Calculated properties

Within PET-OMat-S (machine-learned potential), Mn4Co2SiGe (space group P-4m2) is found to have a shear modulus (Hill average) of 101.4 GPa, a Young's modulus (Hill average) of 259.9 GPa, an elastic constant C11 of 353.6 GPa, an elastic constant C12 of 85.15 GPa, an elastic constant C13 of 154.7 GPa and an elastic constant C33 of 286.2 GPa.
Within SevenNet-0 (machine-learned potential), Ta3Ni (space group Pm-3n) is found to have a shear modulus (Hill average) of 43.24 GPa, a Young's modulus (Hill average) of 121.0 GPa, an elastic constant C11 of 286.7 GPa, an elastic constant C12 of 155.2 GPa, an elastic constant C44 of 32.47 GPa and a Poisson's ratio (Hill average) of 0.399.